Simulation summary

Calculations on thallium silver mercury fluoride (TlAgHgF₆) [P4₂nm] with r2SCAN yield an average QTAIM charge of Tl of 1.93 e, an average QTAIM charge of Ag of 0.85 e, an average QTAIM charge of Hg of 1.37 e and an average QTAIM charge of F of -0.69 e. With r2SCAN, we obtain for Sc₄SiSe₃ [P2/c] an average QTAIM charge of Sc of 1.61 e, an average QTAIM charge of Si of -2.04 e and an average QTAIM charge of Se of -1.46 e. Calculations on the Y-Pt-Ga compound Y₂PtGa₂ [C2/m] with r2SCAN yield an average QTAIM charge of Y of 1.68 e, an average QTAIM charge of Pt of -1.84 e and an average QTAIM charge of Ga of -0.76 e. Calculations on the Ca-Ir-Sn compound CaIr₄Sn₆ [I4̄2m] with r2SCAN yield an average QTAIM charge of Ca of 1.44 e, an average QTAIM charge of Ir of -1.21 e and an average QTAIM charge of Sn of 0.57 e. Calculations on the Sr-Pd-Pt-Bi compound Sr₂PdPtBi₄ [Amm2] with r²SCAN+rVV10 yield an average QTAIM charge of Sr of 1.43 e, an average QTAIM charge of Pd of -0.71 e, an average QTAIM charge of Pt of -1.07 e and an average QTAIM charge of Bi of -0.27 e. Calculations on EuGdAgTe3 [P21/m] with r²SCAN+rVV10 yield an average QTAIM charge of Ag of 0.02 e, an average QTAIM charge of Eu of 1.43 e, an average QTAIM charge of Gd of 1.73 e and an average QTAIM charge of Te of -1.06 e. With r²SCAN+U, we obtain for barium calcium iron fluoride (BaCaFeF₇) [P2/c] an average QTAIM charge of Ba of 1.76 e, an average QTAIM charge of Ca of 1.70 e, an average QTAIM charge of Fe of 2.12 e and an average QTAIM charge of F of -0.80 e. With r²SCAN+rVV10, we obtain for Ca3Y3ScSe8 [R-3m] an average QTAIM charge of Ca of 1.45 e, an average QTAIM charge of Y of 1.85 e, an average QTAIM charge of Sc of 1.76 e and an average QTAIM charge of Se of -1.46 e. Calculations on La3Mg3Ga8 [Immm] with r2SCAN yield an average QTAIM charge of La of 1.31 e, an average QTAIM charge of Mg of 1.13 e and an average QTAIM charge of Ga of -0.92 e. With r2SCAN, we obtain for TaPd9Sn2 [P4/mmm] an average QTAIM charge of Ta of 1.64 e, an average QTAIM charge of Pd of -0.36 e and an average QTAIM charge of Sn of 0.81 e. Calculations on ordered Ba₁.₅Ca₀.₅Pd [C2/m] with r²SCAN+rVV10 yield an average QTAIM charge of Ba of 0.86 e, an average QTAIM charge of Ca of 0.94 e and an average QTAIM charge of Pd of -1.76 e. Calculations on calcium copper nitride (Ca₅Cu₂N₄) [P4/ncc] with r2SCAN yield an average QTAIM charge of Ca of 1.42 e, an average QTAIM charge of Cu of 0.03 e and an average QTAIM charge of N of -1.80 e. Calculations on zinc cobalt plutonium oxide (ZnCoPuO₆) [P3̄1c] with r²SCAN+U yield an average QTAIM charge of Zn of 1.47 e, an average QTAIM charge of Co of 1.50 e, an average QTAIM charge of Pu of 2.74 e and an average QTAIM charge of O of -0.95 e. With r2SCAN, we obtain for the Ba-Ca-Ni compound Ba₃CaNi [Pm3̄m] an average QTAIM charge of Ba of 0.83 e, an average QTAIM charge of Ca of -0.99 e and an average QTAIM charge of Ni of -1.49 e. With r²SCAN+U, we obtain for indium plutonium vanadium chloride (InPuVCl₆) [P3̄1c] an average QTAIM charge of In of 0.85 e, an average QTAIM charge of Pu of 2.06 e, an average QTAIM charge of V of 1.46 e and an average QTAIM charge of Cl of -0.73 e. Calculations on C₁₃H₁₀BrN₅O₈ [P1] with r²SCAN+rVV10 yield an average QTAIM charge of C of 0.38 e, an average QTAIM charge of H of 0.21 e, an average QTAIM charge of O of -0.68 e, an average QTAIM charge of N of -0.33 e and an average QTAIM charge of Br of 0.04 e. Calculations on Zr4NiZn3 [P4/mmm] with r2SCAN yield an average QTAIM charge of Zr of 1.16 e, an average QTAIM charge of Ni of -1.37 e and an average QTAIM charge of Zn of -1.09 e. With r²SCAN+rVV10, we obtain for NaAt·2H₂O [P1̄] an average QTAIM charge of Na of 0.88 e, an average QTAIM charge of O of -1.25 e, an average QTAIM charge of H of 0.58 e and an average QTAIM charge of At of -0.71 e. With r2SCAN, we obtain for La2NbPt3Ge4 [P-4m2] an average QTAIM charge of La of 1.62 e, an average QTAIM charge of Nb of 0.98 e, an average QTAIM charge of Pt of -1.30 e and an average QTAIM charge of Ge of -0.08 e. Calculations on yttrium nickel ruthenium boride (YNiRuB₂) [I4̄m2] with r2SCAN yield an average QTAIM charge of Y of 1.79 e, an average QTAIM charge of Ni of -0.19 e, an average QTAIM charge of Ru of -0.53 e and an average QTAIM charge of B of -0.54 e. With r2SCAN, we obtain for zirconium gallium antimonide (Zr₅GaSb₃) [P6₃/mcm] an average QTAIM charge of Zr of 1.16 e, an average QTAIM charge of Ga of -1.17 e and an average QTAIM charge of Sb of -1.54 e. With r2SCAN, we obtain for NiRuIr2 [Pmmm] an average QTAIM charge of Ni of 0.26 e, an average QTAIM charge of Ru of 0.30 e and an average QTAIM charge of Ir of -0.28 e. With r2SCAN, we obtain for copper tin tungsten selenide (Cu₆SnWSe₈) [F4̄3m] an average QTAIM charge of Cu of 0.41 e, an average QTAIM charge of Sn of 1.23 e, an average QTAIM charge of W of 1.25 e and an average QTAIM charge of Se of -0.62 e. With r2SCAN, we obtain for the Pa-Pu-Zn compound PaPu₂Zn₆ [R3̄m] an average QTAIM charge of Pa of 0.98 e, an average QTAIM charge of Pu of 0.74 e and an average QTAIM charge of Zn of -0.41 e. With r2SCAN, we obtain for Nd₂AlO₃N [I4mm] an average QTAIM charge of Nd of 2.07 e, an average QTAIM charge of Al of 2.57 e, an average QTAIM charge of O of -1.58 e and an average QTAIM charge of N of -1.99 e. With r2SCAN, we obtain for the La-Co-In compound La₆Co₃In [P2₁/m] an average QTAIM charge of La of 0.98 e, an average QTAIM charge of Co of -1.49 e and an average QTAIM charge of In of -1.39 e. With r2SCAN, we obtain for HoB6 [Pm-3m] an average QTAIM charge of Ho of 1.89 e and an average QTAIM charge of B of -0.32 e. Calculations on the Ba-Ag-Zn compound BaAgZn [P6₃/mmc] with r2SCAN yield an average QTAIM charge of Ba of 1.20 e, an average QTAIM charge of Ag of -0.86 e and an average QTAIM charge of Zn of -0.35 e. Calculations on magnesium manganese protactinium oxide (MgMnPa₂O₈) [C2] with r2SCAN yield an average QTAIM charge of Mg of 1.77 e, an average QTAIM charge of Mn of 1.99 e, an average QTAIM charge of Pa of 3.01 e and an average QTAIM charge of O of -1.22 e. Calculations on calcium iron platinum germanide (Ca₂FePt₄Ge₃) [P4̄m2] with r2SCAN yield an average QTAIM charge of Ca of 1.45 e, an average QTAIM charge of Fe of 0.65 e, an average QTAIM charge of Pt of -1.11 e and an average QTAIM charge of Ge of 0.30 e. With r2SCAN, we obtain for LiEuP₄O₁₂ (lithium europium tetraphosphate) [C2/c] an average QTAIM charge of Li of 0.91 e, an average QTAIM charge of Eu of 2.31 e, an average QTAIM charge of P of 3.89 e and an average QTAIM charge of O of -1.56 e. Calculations on K₂TcI₂Br₄ [C2/m] with r²SCAN+rVV10 yield an average QTAIM charge of K of 0.86 e, an average QTAIM charge of Tc of 1.30 e, an average QTAIM charge of I of -0.43 e and an average QTAIM charge of Br of -0.54 e.